copper silver sulfide (AgCuS) (#63), Se_S, 1/8 substitution; r²SCAN+D3(BJ)+SOC (remark: doubtful: it includes the strain energy of another functional's geometry); substitution energy: 0.37 eV
Nb6WPt (I4/mmm); PET-OMAD-S (machine-learned potential); lowest optical-branch frequency at the BZ center (negative for an imaginary mode): 93.55 cm-1